Simulation summary

Formula	Case	Theory	WF [eV]
As2GaY6	(10-10)-oriented film, around 14 Å in thickness, indices relative to the ordered structure's axes	r2SCAN	2.97